{"formula": "Cu", "sg": "Fm-3m", "case": "solute element Ge at the (111)-oriented free surface, unreconstructed, with the B step (close-packed, with a triangular microfacet), on the vicinal (332) surface with terraces 11.7 Å wide, one Ge per 7.6 Å of step, with Ge in place of a top-layer Cu atom in the terrace's middle", "xc": "DFT (PBEsol)", "height above the unrelaxed terrace [Å]": 0.14, "shortest Ge-Cu distance [Å]": 2.51}
{"formula": "amorphous SiO2 with 4.1 OH per nm²", "case": "band of the symmetric Si-O stretch of OH bonded to Si (mixed with the Si-O stretch of OH bonded to Si; one mode per cell), 1.5 nm² cell", "xc": "DFT (PBEsol)", "remark": "not checked against measurements; one small patch, and a learned potential made the glass; rough, from few k-points", "infrared intensity (per cell, summed over both in-plane directions) [km/mol]": 3.7}
{"formula": "clean Pt(111) single-crystal surface", "case": "ordered monolayer of the phosphonic acid C12H24F3O3P (R-PO(OH)2 → RPO3H* + ½ H2, R = 12,12,12-trifluorododecyl), 4.28 molecules per nm², 2 per cell", "xc": "optB88-vdW on rev-vdW-DF2 geometries", "remark": "this kind of calculation missed its lab check; such changes were mostly too negative; noisy by about 0.05 eV", "change in work function on coating [eV]": -0.16}
{"formula": "MnP-type NiSi (011) twin boundary with Mn in place of Si", "case": "3.01 solute atoms per nm²", "xc": "r2SCAN meta-GGA", "remark": "the solute's site lies off the boundary plane; the solute changed the boundary's structure", "shortest Mn-Ni distance [Å]": 2.42, "shortest Mn-Si distance [Å]": 2.67, "Bader charge of the Mn solute [e]": 0.81, "expansion normal to the boundary, relative to the clean one [Å]": 0.09, "magnetic moment of the Mn solute [μB]": 3.92}
{"formula": "carbon on the oxygen site with added hydrogen near the interface of a-HfO2 on a-InGa3Zn2O8", "case": "6.8 Å into the amorphous InGa3Zn2O8 from interface 2", "xc": "r2SCAN meta-GGA", "remark": "one site in one model; includes a wider rearrangement of the stack; an unsure charge correction; not checked against measurements", "binding energy (positive if bound) relative to a free H atom (charge +3 before and after) [eV]": 3.96}
{"formula": "monoclinic HfO2", "sg": "P21/c", "case": "Ca_{Hf}-N_{O} pair, charge +1, spin 1, on the O site with 3 Hf at a mean 2.08 Å, about C1 symmetry, nucleus: Ca with 6 O at 2.14 to 2.43 Å and 1 N at 2.37 Å, part of the defect, 2.37 Å from the atom with the most spin", "xc": "DD-PBE0 on HSE06 geometries", "quadrupole coupling eQVzz/h of ⁴³Ca [MHz]": -2.89, "net spin on the atom (in its Voronoi cell) [electrons]": 0.022}
{"formula": "BN", "sg": "F-43m", "case": "Be on B's site next to a vacancy of N, charge +1, spin 1/2, about C3v symmetry, nucleus: B with 4 N at 1.55 to 1.60 Å, 2.4 Å from the atom with the most spin, mean of 6 alike", "xc": "r²SCAN on HSE06 geometries", "remark": "in a test radical the isotropic part was over 25% off the all-electron value", "isotropic ¹¹B hyperfine coupling a [MHz]": 5.61, "axial ¹¹B hyperfine coupling b (A∥ = a + 2b) [MHz]": 0.91}
{"formula": "MoF3/Mo3Si(110) (Si-terminated, Si precoverage 17.7 nm⁻²)", "case": "1.35 nm² cell", "xc": "rev-vdW-DF2", "remark": "this method missed its lab check on clean surfaces; an adsorbed state may be short-lived; the search may have missed a lower arrangement of the layer", "adsorption energy (negative if bound) [eV]": -3.06, "change in adsorption energy from the clean surface (positive if weaker) [eV]": 0.74}